Calculated properties

Q: What does PBEsol give for a (101)-oriented BaMg2Bi2 surface [I4/mmm, no. 139] (8.8 Å film)?
A: The ionization energy is 4.26 eV.

Task: estimate the r2SCAN result for a (11-20)-oriented BeZn3Se4 surface [R3m, no. 160] (3.9 Å film).
Answer: ionization energy 6.22 eV

Q: What does HSE06 give for the (11-20) surface of Sr2PtNiO6 [R-3] (8.3 Å film)?
A: The ionization energy is 6.48 eV.

Q: What does PBEsol give for the (010) surface of AgCd2GaSe4 [Cm] (8.4 Å film)?
A: The ionization energy is 5.51 eV.

Q: What does HISS+SOC give for the (010) surface of HgZn4S3Se2 [Imm2] (7.9 Å film)?
A: The ionization energy is 6.63 eV.

Task: estimate the r2SCAN+rVV10 result for the (100) surface of Pb3CdS4 [Imm2] (8.1 Å film).
Answer: ionization energy 4.99 eV

Q: What does HSE06 give for a freestanding sheet of TiSn4S5Se5?
A: The ionization energy is 6.47 eV.

Q: What does TASK give for a (11-20)-oriented WMoAl2N4 surface [P3m1, no. 156] (6.0 Å film)?
A: The ionization energy is 3.66 eV.

Task: estimate the rev-vdW-DF2 result for a sheet of WMoSSe3 [Pm] (1 layer) (remark: doubtful).
Answer: ionization energy 5.71 eV

Q: What does HSEsol give for a freestanding sheet of Sn2HfSiO6 [R3, no. 146] (4 layers) (remark: doubtful)?
A: The ionization energy is 4.92 eV.

Q: What does TPSS give for a (100)-oriented KAuSe surface [Cmcm, no. 63] (9.7 Å film)?
A: The ionization energy is 4.28 eV.

Q: What does r2SCAN-L give for a (110)-oriented Sr4CaO5 surface [I4/m, no. 87] (22.6 Å film)?
A: The ionization energy is 3.35 eV.

Q: What does HSE06+D3 give for a freestanding sheet of digallium pentatelluride [C2/m, no. 12] (2 layers)?
A: The ionization energy is 5.18 eV.

Q: What does HSEsol give for a sheet of ZrSnSe4?
A: The ionization energy is 6.38 eV.

Q: What does rev-vdW-DF2 give for a freestanding sheet of Ga2SeS [R3m, no. 160] (1 layer) (remark: doubtful)?
A: The ionization energy is 6.35 eV.

Q: What does r2SCAN+rVV10 give for a (010)-oriented PbN3Br surface [Pnma, no. 62] (8.4 Å film)?
A: The ionization energy is 6.30 eV.

Task: estimate the PBEsol result for a (11-20)-oriented In2Ga2N3As surface [P3m1, no. 156] (8.9 Å film).
Answer: ionization energy 4.71 eV

Q: What does PBEsol+U give for a (001)-oriented magnesium metavanadate surface [C2/c, no. 15] (8.1 Å film)?
A: The ionization energy is 7.95 eV.

Q: What does PBEsol give for a (11-20)-oriented In3GaAsSb3 surface [R3m, no. 160] (6.7 Å film)?
A: The ionization energy is 4.68 eV.

Task: estimate the PBEsol result for a (100)-oriented Pb4SnSe2Te3 surface [Imm2, no. 44] (8.9 Å film).
Answer: ionization energy 4.61 eV

Task: estimate the LDA result for the (100) surface of SnGeTe2 [Fdd2] (19.4 Å film).
Answer: ionization energy 4.74 eV

Q: What does r2SCAN+D3(BJ) give for a sheet of Sn2Se3Te [Pm] (2 layers) (remark: doubtful)?
A: The ionization energy is 5.81 eV.

Task: estimate the vdW-DF2 result for a (100)-oriented Ni5O8 surface [C2/m, no. 12] (4.5 Å film) (remark: not the ground state).
Answer: ionization energy 5.75 eV

Q: What does TASK give for the (110) surface of KHgTlTe [F-43m] (5.7 Å film) (remark: doubtful: the cells may differ in a second way, such as a distortion that only some of them made, so their differences needn't come from the stated change)?
A: The ionization energy is 3.57 eV.